Computed values

Within HSE06+D3(BJ), HfZr₃S₃Se₅ [P3m1] is found to have a mean electron effective mass of 0.50 electron masses.
Sr3SSe2 [P-3m1] was studied in PBEsol, where its mean electron effective mass equals 0.38 electron masses.